DFT results

Formula	Symmetry	Case	Theory	Remark	Surface energy [J/m²]
Ti$_3$Co$_2$	No. 123	(110)-oriented surface, 4.2 Å thick film	r²SCAN	doubtful	2.07